{"compound": "GaAuLa", "space_group": "Pnma", "method": "r²SCAN", "mean Bader charge (La) [e]": 1.56, "mean Bader charge (Au) [e]": -1.37, "mean Bader charge (Ga) [e]": -0.18}
{"compound": "ThS2Cl2", "space_group": "C2/m", "method": "r²SCAN+rVV10", "electron mass within layers [m_e]": 1.3, "electron density of states mass [m_e]": 2.2, "effective density of conduction states at 300 K [per cm³]": 8.3e+19, "distance to the next conduction band [eV]": 0.05, "hole mass [m_e]": 2.4, "hole mass within layers [m_e]": 4.5}